DFT results

Formula & System & Method & Remark & Quadrupole coupling C_Q of ¹⁷O [MHz] & Field-gradient asymmetry η \\
\hline
amorphous InGaZnO4 & O atom (bonded to 1 In, 1 Ga and 1 Zn; 3.25 Å from the defect) at an O vacancy (charge +2; the missing O was bonded to 1 In, 1 Ga and 2 Zn; nearest metals Ga at 2.0 Å, Zn at 2.1 Å, Zn at 2.2 Å, In at 2.4 Å and Ga at 3.5 Å) & r²SCAN & such values missed their lab check; a learned potential made the glass & 3.98 & 0.37 \\